DFT results

We ran DFT (PBEsol) on CdSnSeTe [P3m1] (on the lattice of CdZnSeTe) and found that its calculated band gap is 0.00 eV. When A15 Nb3Pb [Pm-3n] is calculated with r2SCAN meta-GGA (remark: doubtful), the density of states within about 0.4 eV of the Fermi level is 0.969 states/eV per atom.